Task: estimate the r²SCAN result for tetragonal BaRhIrSn₂ [P4/nmm, tetragonal].
Answer: density of states at the Fermi energy including spin-orbit interaction 0.64 per eV per atom

Q: What does r²SCAN give for hexagonal Sr₂Cu₂AsP [P6̄m2, hexagonal]?
A: The density of states at the Fermi level is 0.034 per eV per atom.

Task: estimate the r2SCAN+rVV10 result for triclinic C₁₁H₁₀ClNO₂S [P1̄, triclinic].
Answer: average Bader charge of C 0.23 e, average Bader charge of H 0.09 e, average Bader charge of O -1.19 e, average Bader charge of N -1.27 e, average Bader charge of S 0.52 e and average Bader charge of Cl -0.30 e

Task: estimate the r²SCAN result for monoclinic BaYCuS₃ [P2₁/m, monoclinic].
Answer: 5p-projected electron count per Ba site in the occupied bands 6.0, centroid of the occupied Ba 5p PDOS (E_VBM = 0) -13.16 eV, 4d-projected electron count per Y site in the occupied bands 1.8, 3d-projected electron count per Cu site in the occupied bands 9.7, centroid of the occupied Cu 3d PDOS (E_VBM = 0) -1.94 eV and 3p-projected electron count per S site in the occupied bands 5.0

Task: estimate the r²SCAN result for hexagonal Ca₂NiCuAs₂ [P6̄m2, hexagonal].
Answer: free-carrier plasma energy without interband screening 3.57 eV, minimum principal-axis bare plasma energy ħω_p,min 0.64 eV, lowest bulk plasmon energy 14.15 eV, percentage of solar radiation absorbed by an opaque slab 58 %, visible light transmittance of a 10 nm film 46 % and width of the hyperbolic frequency range 0.33 eV

Task: estimate the r²SCAN result for K2TcBr2F4 [C2/m].
Answer: cell volume per atom 21.4 A^3/atom

Q: What does r2SCAN+rVV10 shifted to the HSE06 gap give for RbAuI2Br2 [P21/c]?
A: The zero-frequency electronic refractive index is 2.57, the electronic contribution to the dielectric constant is 6.63, the real part of the complex refractive index at 589 nm is 2.47, the long-wavelength birefringence is 0.326, the birefringence at a wavelength of 589 nm is 1.877 and the energy at which direct absorption first reaches 1 per micrometre is 1.70 eV.

Task: estimate the r²SCAN result for orthorhombic CuPtSbS₂ [Cmc2₁, orthorhombic].
Answer: density of states at the Fermi level 0.066 per eV per atom

Task: estimate the r2SCAN shifted to the HSE06 gap result for hexagonal Y(OH)₃ [P6₃/m, hexagonal].
Answer: zero-frequency electronic refractive index 1.73, electronic contribution to the dielectric constant 2.99, real part of the complex refractive index at 589 nm 1.75, long-wavelength birefringence 0.022, birefringence at a wavelength of 589 nm 0.025 and reciprocal dispersive power 59

Q: What does r2SCAN+U give for TlFeMo2O8 [Pnma]?
A: The ΔE to next VB (same spin) is 0.00 eV.

Q: What does r2SCAN+rVV10 give for triclinic C₆H₁₁N₁₅O₆ [P1̄, triclinic]?
A: The 2p-projected electron count per C site in the occupied bands is 2.0, the centroid of the occupied C 2p PDOS (E_VBM = 0) is -5.76 eV, the 1s-projected electron count per H site in the occupied bands is 0.5, the centroid of the occupied H 1s PDOS (E_VBM = 0) is -7.43 eV, the 2p-projected electron count per O site in the occupied bands is 4.4 and the centroid of the occupied O 2p PDOS (E_VBM = 0) is -4.02 eV.

Q: What does r2SCAN+rVV10 give for orthorhombic CdZnMnTe₃ [Imm2, orthorhombic]?
A: The maximum sphere-projected spin moment is 4.32 μB.

Task: estimate the r²SCAN result for tetragonal Nb₂Rh₃In [P4/mmm, tetragonal].
Answer: V_zz(In) -3.48 ×10²¹ V/m², η_Q(In) 0.00, abs(C_Q) for In 65.0 MHz and In NQR frequency ν_NQR (highest line) 10.8 MHz

Task: estimate the r2SCAN+U result for trigonal GdAg₂CrO₄ [P3̄m1, trigonal].
Answer: m_h (∥ ab) 1.3 m0 and hole effective mass along c 1.8 m0

Task: estimate the r2SCAN+U+rVV10 result for Fe2PdBr8 [C2/m].
Answer: energy above the convex hull 67 meV/atom and calculated density 4.22 g/cm^3

Task: estimate the r²SCAN result for BaAuGe [P-6m2].
Answer: ε″ (interband, 0.5 eV) 7.8, ε″ (interband, 0.75 eV) 6.3, ε″ (interband, 1 eV) 6.0, ε″ (interband, 1.25 eV) 27, ε″ (interband, 1.5 eV) 23 and ε″ (interband, 2 eV) 13